Computed values

at 0 K, r2SCAN run on RbAg(IO3)4 in P1 finished: largest linear electro-optic coefficient at constant strain = 18.42 pm/V, maximum n³r (clamped) = 165.0 pm/V, constant-strain n³r normalised by the permittivity along the field for the most favourable direction = 18.66 pm/V
at 0 K, r2SCAN+rVV10 run on CaSbO2I in I4mm, No. 107 finished: largest linear electro-optic coefficient at constant strain = 12.82 pm/V, maximum n³r (clamped) = 147.3 pm/V, constant-strain n³r normalised by the permittivity along the field for the most favourable direction = 8.82 pm/V
at 0 K, r2SCAN run on K2NbO3(OH) in P21, No. 4 finished: largest linear electro-optic coefficient at constant strain = 27.72 pm/V, maximum clamped EO figure of merit n³r/εr (εr in the field direction) = 3.34 pm/V, clamped (n³r)_max = 223.8 pm/V
at 0 K, the Pockels tensor run on Mg3NF3 in Pm-3m, No. 221 finished: largest linear electro-optic coefficient at constant strain = 0.00 pm/V, maximum clamped EO figure of merit n³r/εr (εr in the field direction) = 0.00 pm/V, clamped (n³r)_max = 0.0 pm/V
at 0 K, r2SCAN+rVV10 run on Li3TiS3Br in Pmm2 finished: largest linear electro-optic coefficient at constant strain = 25.77 pm/V, clamped (n³r)_max = 481.2 pm/V, maximum clamped EO figure of merit n³r/εr (εr in the field direction) = 16.81 pm/V
at 0 K, r2SCAN run on beta-calcium tetraborate finished: largest linear electro-optic coefficient at constant strain = 1.25 pm/V, clamped (n³r)_max = 6.6 pm/V, maximum clamped EO figure of merit n³r/εr (εr in the field direction) = 0.64 pm/V
at 0 K, r2SCAN run on dilithium metasilicate in Cmc21, No. 36 finished: largest linear electro-optic coefficient at constant strain = 2.14 pm/V, clamped (n³r)_max = 9.0 pm/V, maximum clamped EO figure of merit n³r/εr (εr in the field direction) = 1.24 pm/V
at 0 K, r2SCAN run on Tl3V5O14 in P31m, No. 157 finished: largest linear electro-optic coefficient at constant strain = 11.61 pm/V, maximum clamped EO figure of merit n³r/εr (εr in the field direction) = 5.86 pm/V, clamped (n³r)_max = 120.8 pm/V